formula; symmetry; theory; result
rhombohedral FrKAt₂; R-3m, #166; r2SCAN+rVV10 shifted to the HSE06 gap; "onset of direct absorption at 1 per μm 3.80 eV; calculated onset above band gap 0.03 eV; onset of direct absorption at 10 per μm 4.69 eV; direct absorption at 589 nm 0.00 per μm; efficiency of an ideal solar cell 0.5 μm thick by direct absorption 0.3 %"
KZr2F8; C2/m; DFT-r2SCAN; calculated band gap 0.0 eV